Calculated properties

formula, symmetry, case, method, surface energy γ [J/m2]
InGa4P4As, R3m, "(11-20) surface, 3.9 Å film", hybrid DFT (HSE06), 0.57